First-principles data

La4Pd2ThTe8 [P2], (10-1) surface
functional: the study of adsorption in HSE06 (starting from r2SCAN+rVV10's structures)
HSE06 adsorption energy of CO: -0.94 eV

orthorhombic CaGeO3 perovskite(012) surface
functional: r2SCAN
surface energy γ: 1.1 J/m^2

Li2InRhF8 [P21212]
functional: r2SCAN
total magnetic moment per atom: 0.0 μ_B/atom

Ti16Os16Ir16Ga15Ge [Cm], H interstitial
functional: r2SCAN
H–host binding energy for a single guest atom: -1.06 eV
excess volume of the cell with one added H atom over the pristine cell: 4.0 Å³
change in total magnetization of the cell upon insertion of one H atom: -0.80 Bohr magnetons

InRh12Sb10Se13 [P3]
functional: r2SCAN+rVV10
bulk modulus B0: 128 GPa

Ca3Dy2Ge3O12 [Ia-3d]
functional: HSE06
remark: 4f levels left out
calculated E_gap: 5.2 eV

MgHf4Nb6Pb4C8(001) surface [P2/m]
functional: r2SCAN
surface energy γ: 0.5 J/m^2

Mn2Fe3GeSi2 [Cmcm], (001) surface
functional: r2SCAN
workfunction: 4.2 eV

ordered In0.25Ga0.25Al0.5Sb [I-4]
functional: r2SCAN
total magnetic moment per atom: 0.0 μ_B/atom

Li2CaS2 (lithium calcium sulfide) [P-3m1]
functional: HSE06
calculated E_gap: 4.4 eV

Hf5Sn2B8 (hafnium tin boride) [P-6m2]
functional: PBEsol
volume per atom: 12 A^3/atom

Al3SbP2 [I-4m2]
functional: r2SCAN+rVV10
ρ: 3.18 g/cm^3
energy relative to competing phases: 63 meV per atom
E_coh per atom: 4.03 eV/atom

Ta4FeSi (tantalum iron silicide) [P4/mcc]
functional: r2SCAN
enthalpy of formation: -0.3 eV/atom

KCrP (potassium chromium phosphide) [P4/nmm], compare: mixture
functional: LDA
V0 (LDA): 23.01 A^3/atom
formation energy in the local density approximation: -0.367 eV/atom
largest magnetic moment on any atom from DFT-LDA: 0.00 Bohr magnetons

ZnBeSe2 (zinc beryllium selenide) [Pmn2_1]
functional: r2SCAN
calculated smallest direct band-gap energy Eg,dir: 2.95 eV

Sc2ZrO4 (scandium zirconium oxide) [Cmcm]
functional: r2SCAN
enthalpy of formation: -3.4 eV/atom